Formula	Symmetry	Method	Bulk elastic modulus [GPa]
Sc3CoMn2	P4/mmm	PET-OMat-S (machine-learned potential)	57
intermetallic Sc₂FeCo₃	R-3m	MACE-MPA-0 (machine-learned potential)	136
intermetallic V₄Ta₅	I4/mmm	PET-OMat-S (machine-learned potential)	177
AuAlSiSe4	I-4	HISS	44